DFT results

We ran r2SCAN+rVV10 on a neutral Ba vacancy in C15 Laves phase BaPd2 (Fd-3m) (24-atom cell) and found that its electronic density of states near the Fermi level (within about 0.4 eV) is 0.305 states/eV per atom. We ran DFT-PBE on the (11-20) surface plane of rhombohedral Cd5SSe4 (R3m) (8.7 Å thick film) and found that its mean nearest-neighbour (NN) spacing is 2.597 angstrom, its extent of the slab's atomic coordinates along the surface normal is 7.042 angstrom and its minimum nearest-neighbour distance is 2.499 angstrom. When monoclinic HfTi2SiO8 (Pm) is calculated with revPBE (remark: doubtful: it includes the strain energy of another functional's geometry), the formation energy is -2.90 eV/atom. We ran DFT-r2SCAN on a Cd dopant on a Cu site in hexagonal SrCuP (P63/mmc) (25% Cd-doped) and found that its electronic density of states near the Fermi level (within about 0.4 eV) is 0.229 states/eV per atom. When the (11-20) surface of WC-type NbN (P-6m2) (5.9 Å film) is calculated with DFT-PBE, the electronic density of states near the Fermi level (within about 0.2 eV) is 0.647 states/eV per atom. We ran DFT-PBE on tetragonal LaPd2Ge2 (I4/mmm) and found that its electronic density of states near the Fermi level (within about 0.2 eV) is 0.555 states/eV per atom. When cubic Al3GaAs4 (P-43m) is calculated with GFN1-xTB (tight binding), the mean atomic volume is 22.2 Å3/atom. We ran DFT-PBEsol on a neutral B interstitial in C54 TiSi2 (Fddd) (36-atom cell) and found that its electronic density of states near the Fermi level (within about 0.4 eV) is 0.310 states/eV per atom.